r²SCAN predicts that the AgSbSn$_2$(11$\bar{2}$0) surface (space group R$\bar{3}$m, rhombohedral) (6.3 Å thick) (remark: doubtful: the cell's symmetry or starting geometry may have kept it from a lower structure) has a workfunction of 4.18 eV.

GGA-PBEsol gives LaNi2In (space group P63/mmc) a heat of formation of -0.36 eV per atom.

r²SCAN predicts that the (010) surface of ScHfGe4 (space group Amm2) (3.8 Å film) has an avg. NN distance r$_{NN}$ of 2.558 Å, a separation of the film's two opposite outermost atomic planes of 5.399 Å and a shortest interatomic distance of 2.444 Å.

optPBE-vdW predicts that InScSe$_3$Zn (space group Cmcm, orthorhombic) (remark: doubtful) has a conduction-band effective mass of 0.85 m₀.